* RbNa2Te4 (C2/c): r2SCAN+rVV10 electric field gradient Vzz at Rb -3.03 ×10²¹ V/m², asymmetry parameter η of the Rb EFG tensor 0.26, absolute value of the nuclear quadrupole coupling constant of rubidium 9.79 MHz, position of the highest-frequency peak in the rubidium NQR spectrum 4.95 MHz, electric field gradient Vzz at Na -0.54 ×10²¹ V/m², asymmetry parameter η of the Na EFG tensor 0.76